Calculated properties

Crystal  Space group  Theory  Atomic volume [Å³ per atom]
RhMo2V3  P4/mmm  PET-OMat-S (machine-learned potential)  14.3